First-principles data

Task: estimate the r²SCAN result for Ca3WN3 (space group P63/m).
Answer: plasma frequency ωp 1.23 eV, rms Fermi velocity ⟨v_F²⟩^(1/2) 1.88 ×10⁵ m/s, resistivity–mean free path product (ρλ) 69.9 ×10⁻¹⁶ Ω m², lowest plasma frequency ωp 0.91 eV, largest intraband plasma frequency 1.70 eV and ρ × λ (best axis) 42.4 ×10⁻¹⁶ Ω m²